[DFT (r2SCAN)] InGaS2Se in Cm, no. 8: mean atomic volume = 25.2 Å^3/atom
[MS-PBEl] calcium lanthanum sulfide Ca2LaS3 in P-3m1, no. 164: mean atomic volume = 24.5 Å^3/atom